Q: What does HSE06+BSE give for trigonal AgC2N3 in P3121 (+6.75% shear strain between [0001] and [11-20])?
A: The n_BSE(589 nm) is 2.108.

Q: What does HSE06+BSE give for AlBN2 in P-4m2 (at 5 GPa)?
A: The n_BSE(589 nm) is 2.270.

Task: estimate the HSE06+BSE result for Ni2In-type BaF2.
Answer: n_BSE(589 nm) 1.717
Experimentally, BaF2 (Fm-3m) has a refractive index of 1.47 (transparent region).

Task: estimate the HSE06+BSE result for AlRbO2 in #122.
Answer: n_BSE(589 nm) 1.743

Q: What does HSE06+BSE give for LaSbAs2O8 in #82?
A: The n_BSE(589 nm) is 2.223.

Q: What does HSE06+BSE give for ordered MgSe0.5Te0.5 in #122 (+2.4% (001) biaxial strain)?
A: The n_BSE(589 nm) is 2.589.

Task: estimate the HSE06+BSE result for diamond (C) (+1.5% (110) biaxial strain).
Answer: n_BSE(589 nm) 2.518
Experimentally, unstrained C (diamond, Fd-3m) has a refractive index of 2.42 (visible light).

Task: estimate the HSE06+BSE result for AlB2N3 in Imm2 (-0.5% uniaxial strain along [010]).
Answer: n_BSE(589 nm) 2.162

Q: What does HSE06+BSE give for PH4Br in #129 (sheared by +3% between the [100] and [001] axes)?
A: The n_BSE(589 nm) is 2.203.

Task: estimate the HSE06+BSE result for gahnite (Al2ZnO4) (under biaxial strain of -3% in the (110) plane, other dimensions fixed).
Answer: n_BSE(589 nm) 1.809
In experiments on unstrained Al2ZnO4 (gahnite, Fd-3m), the refractive index is 1.78 (at 589 nm).

Q: What does HSE06+BSE give for cubic ZrBaO3 (sheared by +4.5% between the [110] and [001] axes)?
A: The n_BSE(589 nm) is 2.263.

Task: estimate the HSE06+BSE result for ordered Sn0.5Si0.5O2 in #65 (under uniaxial strain of +2% in the [001] direction).
Answer: n_BSE(589 nm) 1.965